Calculated properties

With HSE12, we obtain for the (10-10) surface of TiCu2 [P63/mmc] (4.2 Å film) a work function of 3.54 eV.
Calculations on the (11-20) Mg2NiSi surface [P6_3/mmc, No. 194] (thickness t = 8.2 Å) with MS-PBEl yield a work function of 3.97 eV.